DFT results

DFT-r2SCAN predicts that a Ga atom (bonded to 5 O; 3.88 Å from the defect) at an O vacancy holding one H (charge +1; as H on metal; the missing O was bonded to 3 Ga; nearest metals Ga at 1.6 Å, Ga at 2.8 Å, Ga at 3.0 Å, Ga at 3.1 Å and Ga at 3.3 Å) in amorphous Ga2O3 (a-Ga2O3) (remark: such values missed their lab check; a learned potential made the glass) has a ⁷¹Ga quadrupole coupling C_Q (eQV_zz/h) of -7.4 MHz and a quadrupole asymmetry parameter η of 0.44. LAK on r²SCAN geometries gives a Ga atom (bonded to 4 O; 3.52 Å from the defect) at interstitial H (charge +1; as a hydroxyl; nearest metals Ga at 2.3 Å, Ga at 2.5 Å, In at 2.8 Å, Ga at 2.8 Å and In at 3.3 Å) in amorphous In-Ga oxide (In:Ga = 1:5) (remark: such values missed their lab check; a learned potential made the glass; includes a lasting rearrangement of the glass) a ⁷¹Ga quadrupole coupling C_Q (eQV_zz/h) of 17.9 MHz. r²SCAN with semicore states predicts that a Ga atom (bonded to 4 O at 1.82 to 1.86 Å) (the 3rd highest in coupling of 3 such) in a-InGaZnO (In:Ga:Zn = 1:1:2) (defect-free, melt-quenched sample 7) (remark: such values missed their lab check; a learned potential made the glass) has a ⁷¹Ga quadrupole coupling C_Q (eQV_zz/h) of -15.5 MHz. r²SCAN with semicore states gives a Ga atom (bonded to 5 O at 1.87 to 2.01 Å) in amorphous Ga-Zn oxide (Ga:Zn = 5:1) (defect-free, quenched sample 6) (remark: such values missed their lab check; a learned potential made the glass; the sign means little, as η is near 1) a ⁷¹Ga quadrupole coupling C_Q (eQV_zz/h) of 9.2 MHz. DFT-r2SCAN gives a Ga atom (neighbours O at 1.81, 1.84 and 1.94 Å; H at 1.58 Å; nearest metal Ga at 2.85 Å; 1.58 Å from the defect) at an O vacancy holding one H (charge -1; as H on metal; the missing O was bonded to 2 Ga and 1 Zn; nearest metals Zn at 1.8 Å, Ga at 1.9 Å, Ga at 2.1 Å, Zn at 2.7 Å and Ga at 3.4 Å) in amorphous Ga-Zn mixed oxide with a molar Ga-to-Zn ratio of 1:2 (remark: such values missed their lab check; a learned potential made the glass; metals trap two of the electrons, and in HSE06 such forms are almost never as stable as charge +1) a ⁷¹Ga quadrupole coupling C_Q (eQV_zz/h) of 27.0 MHz and a quadrupole asymmetry parameter η of 0.46. LAK on r²SCAN geometries predicts that a Ga atom (bonded to 6 O; 3.61 Å from the defect) at interstitial H (charge +1; as a hydroxyl; nearest metals In at 2.4 Å, In at 2.4 Å, In at 3.0 Å, Ga at 3.1 Å and Ga at 3.1 Å) in amorphous In-Ga mixed oxide with a molar In-to-Ga ratio of 2:1 (remark: such values missed their lab check; a learned potential made the glass) has a ⁷¹Ga quadrupole coupling C_Q (eQV_zz/h) of 9.3 MHz. LAK on r²SCAN geometries predicts that a Ga atom (neighbours O at 1.92, 1.93, 1.98 and 2.06 Å; H at 1.66 Å; nearest metal Zn at 2.88 Å; 1.66 Å from the defect) at an O vacancy holding one H (charge +1; as H on metal; the missing O was bonded to 1 In, 1 Ga and 1 Zn; nearest metals Zn at 2.0 Å, Ga at 2.0 Å, In at 2.9 Å, Ga at 3.1 Å and Ga at 3.2 Å) in a-InGaZnO (In:Ga:Zn = 1:2:1) (remark: such values missed their lab check; a learned potential made the glass) has a ⁷¹Ga quadrupole coupling C_Q (eQV_zz/h) of -10.1 MHz and a quadrupole asymmetry parameter η of 0.41. HSE06 on r²SCAN geometries gives a Ga atom (neighbours O at 1.82, 1.85 and 1.86 Å; H at 1.56 Å; nearest metal Ga at 3.02 Å; 1.56 Å from the defect) at an O vacancy holding one H (charge +1; as H on metal; the missing O was bonded to 2 In and 2 Ga; nearest metals Ga at 1.9 Å, In at 2.3 Å, Ga at 2.4 Å, In at 2.5 Å and Ga at 3.4 Å) in amorphous In-Ga mixed oxide with a molar In-to-Ga ratio of 3:1 (remark: such values missed their lab check; a learned potential made the glass; the structure isn't a minimum in HSE06; includes a lasting rearrangement of the glass) a ⁷¹Ga quadrupole coupling C_Q (eQV_zz/h) of 17.8 MHz and a quadrupole asymmetry parameter η of 0.77. r²SCAN with semicore states predicts that a Ga atom (bonded to 4 O at 1.83 to 1.98 Å) in amorphous Ga-Zn mixed oxide with a molar Ga-to-Zn ratio of 2:1 (defect-free, melt-quenched sample 7) (remark: such values missed their lab check; a learned potential made the glass) has a ⁷¹Ga quadrupole coupling C_Q (eQV_zz/h) of 27.6 MHz. DFT-r2SCAN gives a Ga atom (neighbours O at 1.86, 1.88 and 1.89 Å; H at 1.56 Å; nearest metal Ga at 3.03 Å; 1.56 Å from the defect) at an O vacancy holding one H (charge -1; as H on metal; the missing O was bonded to 2 Ga and 1 Zn; nearest metals Ga at 1.7 Å, Ga at 2.0 Å, Zn at 2.2 Å, Ga at 3.6 Å and Ga at 3.6 Å) in amorphous Ga-Zn mixed oxide with a molar Ga-to-Zn ratio of 1:1 (remark: such values missed their lab check; a learned potential made the glass; metals trap two of the electrons) a ⁷¹Ga quadrupole coupling C_Q (eQV_zz/h) of -16.7 MHz and a quadrupole asymmetry parameter η of 0.67. DFT-r2SCAN predicts that a Ga atom (bonded to 4 O; to 5 O without the defect; 2.17 Å from the defect) at an O vacancy (charge +2; the missing O was bonded to 1 In, 1 Ga and 2 Zn; nearest metals Ga at 2.2 Å, Zn at 2.2 Å, Zn at 2.3 Å, In at 2.5 Å and Zn at 2.9 Å) in a-InGaZnO (In:Ga:Zn = 1:3:6) (remark: such values missed their lab check; a learned potential made the glass) has a ⁷¹Ga quadrupole coupling C_Q (eQV_zz/h) of 20.8 MHz and a quadrupole asymmetry parameter η of 0.73. DFT-r2SCAN gives a Ga atom (bonded to 5 O; to 4 O without the defect; 2.59 Å from the defect) at interstitial H (charge +1; as a hydroxyl; nearest metals Zn at 2.6 Å, In at 2.6 Å, Ga at 2.6 Å, In at 2.7 Å and Zn at 2.8 Å) in amorphous InGaZnO4 (a-InGaZnO4) (remark: such values missed their lab check; a learned potential made the glass; includes a lasting rearrangement of the glass) a ⁷¹Ga quadrupole coupling C_Q (eQV_zz/h) of -15.3 MHz and a quadrupole asymmetry parameter η of 0.23. LAK on r²SCAN geometries gives a Ga atom (bonded to 5 O at 1.85 to 2.23 Å) in a-InGaZnO (In:Ga:Zn = 2:3:1) (defect-free, melt-quenched sample 6) (remark: such values missed their lab check; a learned potential made the glass) a ⁷¹Ga quadrupole coupling C_Q (eQV_zz/h) of -20.8 MHz. r²SCAN with semicore states gives a Ga atom (bonded to 4 O at 1.83 to 1.91 Å) (the 2nd highest in coupling of 3 such) in a-InGaZnO (In:Ga:Zn = 1:4:1) (defect-free, melt-quenched sample 8) (remark: such values missed their lab check; a learned potential made the glass) a ⁷¹Ga quadrupole coupling C_Q (eQV_zz/h) of 11.2 MHz. LAK on r²SCAN geometries predicts that a Ga atom (bonded to 4 O; 3.78 Å from the defect) at interstitial H (charge -1; as a hydroxyl; nearest metals Ga at 2.5 Å, Ga at 2.6 Å, In at 2.9 Å, In at 3.1 Å and Ga at 3.3 Å) in amorphous In-Ga mixed oxide with a molar In-to-Ga ratio of 1:2 (remark: such values missed their lab check; a learned potential made the glass; it may ionize in a larger cell; metals trap two of the electrons, and in HSE06 such forms are almost never as stable as charge +1) has a ⁷¹Ga quadrupole coupling C_Q (eQV_zz/h) of -19.8 MHz. HSE06 on r²SCAN geometries gives a Ga atom (bonded to 4 O; 2.97 Å from the defect) at interstitial H (charge +1; as a hydroxyl; nearest metals In at 2.7 Å, In at 2.7 Å, In at 2.8 Å, Ga at 3.0 Å and Ga at 3.4 Å) in amorphous In-Ga oxide (In:Ga = 1:1) (remark: such values missed their lab check; a learned potential made the glass) a ⁷¹Ga quadrupole coupling C_Q (eQV_zz/h) of 18.1 MHz. DFT-r2SCAN predicts that a Ga atom (bonded to 4 O; 3.60 Å from the defect) at an O vacancy holding one H (charge +1; as H on metal; the missing O was bonded to 2 In and 2 Zn; nearest metals In at 1.9 Å, Zn at 2.0 Å, Zn at 2.2 Å, In at 3.0 Å and Ga at 3.0 Å) in a-InGaZnO (In:Ga:Zn = 1:1:4) (remark: such values missed their lab check; a learned potential made the glass) has a ⁷¹Ga quadrupole coupling C_Q (eQV_zz/h) of -26.8 MHz and a quadrupole asymmetry parameter η of 0.54. DFT-r2SCAN gives a Ga atom (bonded to 4 O; 3.84 Å from the defect) at interstitial H (charge -1; as H on metal; nearest metals Zn at 1.7 Å, Zn at 2.0 Å, Zn at 2.4 Å, Zn at 2.5 Å and Zn at 2.9 Å) in amorphous Ga-Zn mixed oxide with a molar Ga-to-Zn ratio of 1:5 (remark: such values missed their lab check; a learned potential made the glass; usually not the lowest form at this charge) a ⁷¹Ga quadrupole coupling C_Q (eQV_zz/h) of -12.1 MHz and a quadrupole asymmetry parameter η of 0.89. LAK on r²SCAN geometries predicts that a Ga atom (bonded to 4 O; to 5 O without the defect; 3.68 Å from the defect) at an O vacancy (charge 0; the missing O was bonded to 1 In, 1 Ga and 1 Zn; nearest metals Zn at 1.6 Å, Ga at 1.6 Å, In at 2.2 Å, Ga at 3.2 Å and Ga at 3.7 Å) in amorphous In-Ga-Zn oxide (In:Ga:Zn = 3:2:1) (remark: such values missed their lab check; a learned potential made the glass; the sign means little, as η is near 1) has a ⁷¹Ga quadrupole coupling C_Q (eQV_zz/h) of 23.5 MHz. DFT-r2SCAN predicts that a Ga atom (bonded to 5 O; 3.70 Å from the defect) at an O vacancy with one H 3.2 Å away (charge -1; as H on metal; the missing O was bonded to 2 In, 1 Ga and 1 Zn; the metals nearest to the vacant site are Ga at 1.5 Å, In at 1.9 Å, In at 2.1 Å, Ga at 3.7 Å and In at 3.8 Å) in a-InGaZnO (In:Ga:Zn = 4:1:1) (remark: such values missed their lab check; a learned potential made the glass; it may ionize in a larger cell; metals trap two of the electrons, and in HSE06 such forms are almost never as stable as charge +1; includes a lasting rearrangement of the glass) has a ⁷¹Ga quadrupole coupling C_Q (eQV_zz/h) of -19.1 MHz and a quadrupole asymmetry parameter η of 0.67.